Simulation summary

monoclinic Sn2Ge2SSe7 (Pm), Al-on-Ge substitution (next to 2 S and 4 Se), 1 in 4; r²SCAN+D3(BJ) (remark: doubtful: it relaxed to a cell whose proportions differ from the given one's by over 8%); substitution energy E_sub: -1.50 eV
orthorhombic ordered ScSe0.75S0.25 (Cmmm), B-on-Se substitution (site 2 of 2), 1 in 12; DFT (r2SCAN); substitution energy E_sub: 1.47 eV
orthorhombic MoAlB4 (Immm), F-on-B substitution, 1 in 16; hybrid DFT (HSE06); substitution energy E_sub: 0.81 eV
cubic Cs4HF3 (Pm-3m), Cl-on-F substitution, 1 in 12; DFT (r2SCAN); substitution energy E_sub: 1.57 eV
δ-Al3Ni2, Hg-on-Al substitution (11-fold site), 1 in 18; DFT (LDA) (remark: doubtful: it includes the strain energy of another functional's geometry); substitution energy E_sub: 1.41 eV
tetragonal La2Ag3GaAl4 (P-4m2), Pb-on-Ga substitution, 1 in 4; r²SCAN+SOC (remark: doubtful: it includes the strain energy of another functional's geometry); substitution energy E_sub: 0.58 eV
rhombohedral Ga2Al3As2Sb3 (R3m), In-on-Al substitution (next to 3 As and 1 Sb), 1 in 12; DFT (r2SCAN); substitution energy E_sub: 0.16 eV
tetragonal BeCu2Br4 (I-42m), S-on-Br substitution, 1 in 20; r²SCAN+rVV10 (remark: doubtful: it includes the strain energy of another functional's geometry); substitution energy E_sub: 0.83 eV
A15 Nb3Rh, Sb-on-Rh substitution, 1 in 8; DFT-PBEsol; substitution energy E_sub: 0.29 eV
orthorhombic KNaS (Pnma), I-on-S substitution, 1 in 8; DFT (LDA) (remark: doubtful: it includes the strain energy of another functional's geometry); substitution energy E_sub: 1.54 eV
tetragonal ditantalum silicide (Ta2Si) (I4/mcm), Pb-on-Si substitution, 1 in 8; r²SCAN+rVV10+SOC; substitution energy E_sub: 4.61 eV
Sb3AsS6 (P21/m), Bi substituting for S (site 3 of 6), 1 in 24; rVV10; substitution energy E_sub: 1.44 eV
tetragonal Fe4Al3B2 (P4/mmm), Pt-on-Fe substitution (14-fold site), 1 in 16; BEEF-vdW (remark: doubtful: it includes the strain energy of another functional's geometry); substitution energy E_sub: -0.02 eV
infinite-layer CaCuO2, Ga-on-Cu substitution, 1 in 8; r²SCAN+SOC; substitution energy E_sub: -1.66 eV
orthorhombic magnesium germanium nitride (Pna21), Sn-on-Ge substitution, 1 in 8; hybrid DFT (HSE06); substitution energy E_sub: 1.32 eV
tetragonal TaPd (P4/nmm), Ca-on-Ta substitution, 1 in 16; DFT-PBEsol; substitution energy E_sub: 1.15 eV